Relaxed structures from a DFT study of a free-standing (101) film of 8 cation layers cut from polar orthorhombic (Pca21) ZrO2; polar axis c, at -1.5% biaxial strain, bare

They can include metastable forms, forms that only their symmetry keeps from distorting, and reference structures, such as a clean host or a free molecule. Many lattices were held, and may come from another functional. Learned potentials proposed many of the starting structures, and made any amorphous part.

A film (32 O and 16 Zr atoms), relaxed in r2SCAN+rVV10:
48
Lattice="4.9863 0 0 0 7.2154 0 0 0 28.2" pbc="T T F"
O 2.007 5.732 6.997
O 4.706 2.51 7.374
O 2.138 1.943 7.707
Zr 1.16 0.096 7.778
Zr 1.057 3.964 7.783
O 4.743 5.62 7.888
Zr 3.618 2.132 9.075
O 2.464 4.102 9.278
O 4.871 0.501 9.415
O 2.354 7.151 9.452
O 4.983 3.693 9.678
Zr 3.831 5.675 9.652
O 2.671 2.147 11.015
O 0.171 5.806 11.186
Zr 1.374 0.289 11.345
Zr 1.363 3.765 11.327
O 2.644 5.46 11.519
O 0.269 1.926 11.689
O 2.629 0.377 12.967
O 0.132 4.009 13.031
Zr 3.895 2.001 13.199
Zr 3.864 5.604 13.181
O 2.591 3.59 13.297
O 0.132 0.015 13.371
O 2.627 5.741 14.828
O 0.103 2.167 14.902
Zr 1.373 0.153 15.016
Zr 1.404 3.756 15.001
O 2.631 1.745 15.166
O 0.138 5.379 15.231
O 2.766 3.828 16.508
O 0.157 0.297 16.68
Zr 3.861 1.991 16.872
Zr 3.871 5.465 16.853
O 2.67 7.164 17.014
O 0.181 3.609 17.186
Zr 1.344 0.081 18.546
O 2.496 2.063 18.52
O 4.852 5.823 18.745
O 2.381 5.25 18.788
O 4.962 1.652 18.921
Zr 1.128 3.62 19.129
O 2.259 0.132 20.31
Zr 3.555 1.793 20.419
Zr 3.662 5.671 20.419
O 4.62 3.811 20.489
O 2.197 3.222 20.831
O 4.512 0.03 21.203

A film (32 O and 16 Zr atoms), relaxed in r2SCAN+rVV10:
48
Lattice="4.9863 0 0 0 7.2154 0 0 0 28.4" pbc="T T F"
O 1.756 5.402 6.997
O 2.118 1.771 7.261
O 4.44 2.92 7.39
Zr 1.26 7.214 7.571
Zr 1.195 3.583 7.796
O 4.34 7.107 8.046
Zr 3.663 1.821 8.996
O 2.21 0.012 9.309
O 2.766 3.729 9.263
O 0.409 4.644 9.477
Zr 3.666 5.625 9.504
O 0.581 2.037 9.605
O 4.536 6.771 10.933
O 2.902 1.929 11.027
Zr 1.445 3.587 11.147
Zr 1.346 0.389 11.237
O 2.442 5.478 11.184
O 0.518 2.036 12.151
O 0.353 4.58 12.641
Zr 3.684 5.63 12.939
O 2.374 0.167 12.951
O 2.699 3.631 12.994
Zr 3.733 1.804 13.185
O 4.788 0.029 13.668
Zr 1.408 3.746 14.733
O 2.705 5.545 14.729
O 4.704 2.656 14.798
O 2.384 1.749 14.916
Zr 1.35 7.135 15.032
O 0.3 5.342 15.532
O 2.415 3.692 16.491
O 0.272 0.677 16.613
Zr 3.659 1.938 16.71
O 2.667 7.093 16.794
Zr 3.71 5.242 16.893
O 4.742 3.517 17.527
O 2.575 1.83 18.489
Zr 1.324 7.2 18.462
O 2.273 5.186 18.631
O 4.613 6.064 18.615
Zr 1.23 3.446 19.086
O 0.162 1.568 19.304
O 2.199 7.18 20.245
Zr 3.636 5.442 20.405
Zr 3.554 1.458 20.468
O 0.174 4.188 20.537
O 2.693 3.323 20.674
O 4.329 7.013 21.403

A film (32 O and 16 Zr atoms), relaxed in r2SCAN+rVV10:
48
Lattice="4.9863 0 0 0 7.2154 0 0 0 27.3" pbc="T T F"
O 4.602 2.776 7.048
O 2.455 5.646 7.006
O 0.013 5.541 7.195
Zr 1.266 0.006 7.429
Zr 1.191 3.884 7.471
O 2.094 1.9 7.564
O 4.473 0.404 8.375
Zr 3.767 2.234 8.846
Zr 3.747 5.675 8.811
O 2.487 3.998 9.145
O 1.953 6.812 9.235
O 0.028 3.934 9.251
O 2.501 1.866 10.658
O 4.409 6.27 10.706
O 4.984 1.776 10.78
Zr 1.27 3.563 10.957
Zr 1.243 0.126 11.113
O 1.919 5.383 11.59
O 4.404 3.889 12
Zr 3.751 1.956 12.527
Zr 3.75 5.686 12.652
O 2.49 0.289 12.84
O 0.006 0.183 12.931
O 1.898 2.98 12.9
O 4.392 2.534 14.396
O 2.499 5.331 14.365
O 4.983 5.226 14.455
Zr 1.257 7.046 14.643
Zr 1.258 3.558 14.769
O 1.913 1.626 15.294
O 4.412 0.132 15.703
Zr 3.737 5.389 16.182
Zr 3.764 1.952 16.34
O 2.492 3.739 16.514
O 0.008 3.648 16.639
O 1.917 6.461 16.59
O 2.523 1.58 18.045
O 4.447 5.92 18.061
O 4.982 1.517 18.151
Zr 1.276 3.281 18.451
Zr 1.255 7.055 18.483
O 1.982 5.11 18.918
O 4.585 3.615 19.727
Zr 3.686 1.629 19.826
Zr 3.761 5.51 19.867
O 2.507 7.189 20.1
O 2.108 2.737 20.248
O 4.947 7.083 20.294

A film (32 O and 16 Zr atoms), relaxed in r2SCAN+rVV10:
48
Lattice="4.9863 0 0 0 7.2154 0 0 0 28.7" pbc="T T F"
O 1.605 2.003 7
O 2.459 5.544 7.56
Zr 1.219 3.843 7.785
Zr 1.479 0.187 7.904
O 0.119 5.919 8.218
O 4.309 3.427 8.282
O 2.798 0.234 9.431
O 0.481 1.097 9.422
O 2.069 3.654 9.544
Zr 3.611 5.403 9.472
Zr 3.881 2.187 9.934
O 4.455 4.016 10.728
O 4.53 6.502 11.218
Zr 1.299 0.221 11.285
O 2.209 5.525 11.296
O 2.532 1.984 11.451
Zr 1.289 3.684 11.674
O 0.068 1.908 11.886
O 2.237 0.151 13.148
Zr 3.612 5.634 13.072
O 2.661 3.655 13.312
O 0.345 4.575 13.265
Zr 3.626 1.741 13.475
O 4.687 0.014 13.925
O 4.727 2.563 15.001
O 2.696 5.58 14.963
Zr 1.36 3.786 15.097
O 2.353 1.74 15.196
Zr 1.306 7.129 15.274
O 0.332 5.382 15.939
O 2.454 3.697 16.785
O 0.261 0.685 16.896
Zr 3.651 1.927 16.991
O 2.647 7.098 17.064
Zr 3.69 5.269 17.196
O 4.77 3.5 17.77
Zr 1.303 7.2 18.729
O 2.559 1.83 18.765
O 2.248 5.184 18.918
O 4.588 6.067 18.918
Zr 1.2 3.44 19.373
O 0.139 1.564 19.589
O 2.172 7.182 20.52
Zr 3.599 5.443 20.7
Zr 3.527 1.455 20.751
O 0.135 4.181 20.818
O 2.658 3.315 20.963
O 4.291 7.012 21.7

A film (32 O and 16 Zr atoms), relaxed in r2SCAN+rVV10:
48
Lattice="4.9863 0 0 0 7.2154 0 0 0 28.2" pbc="T T F"
O 1.974 5.72 7.007
O 4.659 2.504 7.379
O 2.093 1.935 7.713
Zr 1.124 0.083 7.784
Zr 1.015 3.951 7.789
O 4.706 5.613 7.892
Zr 3.577 2.121 9.08
O 2.424 4.092 9.284
O 4.837 0.493 9.423
O 2.321 7.147 9.457
O 4.943 3.683 9.681
Zr 3.794 5.664 9.656
O 2.641 2.142 11.026
O 0.138 5.793 11.185
Zr 1.331 0.279 11.346
Zr 1.325 3.76 11.333
O 2.609 5.454 11.519
O 0.236 1.922 11.693
O 2.582 0.368 12.971
O 0.087 4.003 13.032
Zr 3.845 1.996 13.19
Zr 3.819 5.597 13.188
O 2.546 3.588 13.299
O 0.085 0.01 13.365
O 2.577 5.736 14.831
O 0.053 2.16 14.897
Zr 1.325 0.151 15.009
Zr 1.35 3.751 15.003
O 2.58 1.743 15.162
O 0.086 5.377 15.225
O 2.724 3.823 16.504
O 0.112 0.292 16.675
Zr 3.82 5.465 16.849
Zr 3.815 1.986 16.864
O 2.627 7.167 17.009
O 0.141 3.605 17.172
Zr 1.296 0.081 18.538
O 2.444 2.062 18.514
O 4.808 5.816 18.739
O 2.336 5.252 18.775
O 4.911 1.652 18.914
Zr 1.078 3.623 19.118
O 2.207 0.131 20.304
Zr 3.501 1.794 20.409
Zr 3.612 5.666 20.411
O 4.575 3.809 20.481
O 2.155 3.236 20.819
O 4.46 0.027 21.193
